Calculated properties

| Compound | Symmetry | Method | Remark | Result |
|---|---|---|---|---|
| PbAl2ZrO6 | P-3m1 | r2SCAN | - | directionally averaged hole effective mass (harmonic mean) 1.517 m_e |
| Hg2Cd4S4TeSe | P1, triclinic | r2SCAN | - | directionally averaged hole effective mass (harmonic mean) 0.198 m_e; highest phonon frequency at q = 0 for the cell used in the calculation 281.0 1/cm; mixing energy relative to Cd2HgS2Te and Cd2HgS2Se in the Cm structure 2.232 meV per atom |
| Na3Fr2I2Cl3 | Cm, monoclinic | HISS | doubtful | directionally averaged hole effective mass (harmonic mean) 1.600 m_e |
| HgAgCuGeS4 | I-4, tetragonal | r2SCAN | doubtful: the gap is so narrow that the bands may be inverted | directionally averaged hole effective mass (harmonic mean) 0.203 m_e |
| GaIn5Se6 | Cm, monoclinic | r2SCAN+D3(BJ) | - | directionally averaged hole effective mass (harmonic mean) 0.576 m_e; highest phonon frequency at q = 0 for the cell used in the calculation 260.9 1/cm; mixing energy relative to GaSe and InSe in the C2/m structure 5.122 meV per atom |
| Bi2Sb4O8Te | P-1, triclinic | r2SCAN+D4 | - | directionally averaged hole effective mass (harmonic mean) 0.748 m_e |
| ordered Cs0.5Na0.5AuF4 | Imm2, orthorhombic | r2SCAN | doubtful: it relaxed to a cell whose proportions differ from the given one's by over 8% | directionally averaged hole effective mass (harmonic mean) 2.361 m_e |
| ordered LiMg0.5Zn0.5As | P-4m2, tetragonal | r2SCAN | - | directionally averaged hole effective mass (harmonic mean) 0.243 m_e |